Simulation summary

| Formula | Symmetry | Case | Theory | Remark | Result |
|---|---|---|---|---|---|
| vacuum-separated Hf0.5Zr0.5O2 (110) slab containing 6 cation planes and constructed from the tetragonal structure (space group P42/nmc) | - | indexed with a = 3.6 Å, b = 3.6 Å, c = 5.2 Å, Hf and Zr on alternating planes, each surface with 1 NH in place of O per 26 Å² | one-shot HSE06 on r2SCAN+rVV10 orbitals and geometries | not checked against measurements; it may have no barrier to the lower form; only metastable | surface energy σ (mean of both faces, relative to the crystal and free NH3 and H2O at 0 K) 2.32 J/m2; relative energy ΔE with the bulk m-phase (P21/c) and isolated NH3 and H2O at 0 K as reference states 758.2 meV per cation; ΔE per O → NH substitution vs. the bare slab (NH3 in, H2O out, negative if favorable) 0.826 eV |
| VSi2 | P6222 | (0001) surface | RPBE//rev-vdW-DF2 | not checked against measurements | surface energy σ 1.90 J/m2 |
| a free-standing (111) film of 5 cation layers cut from monoclinic (P21/c) HfO2 | - | with 2 H2O taken up on each face per 49 Å² cell | LDA on r2SCAN+rVV10 geometries | the same calculation in r2SCAN+rVV10 missed its lab check | surface energy σ (mean of both faces, relative to the crystal and free H2O at 0 K) 0.25 J/m2; adsorption energy per H2O relative to the bare film (negative if favorable) -2.111 eV |
| freestanding ZrO2 membrane with (100) faces and 6 cation layers, derived from the monoclinic P21/c polymorph | - | double-sided H2O adsorption, 1 per side per 28 Å² cell | r2SCAN+rVV10 | this method missed its lab check | surface energy σ (mean of both faces, relative to the crystal and free H2O at 0 K) 0.87 J/m2; adsorption energy per H2O relative to the bare film (negative if favorable) -1.876 eV |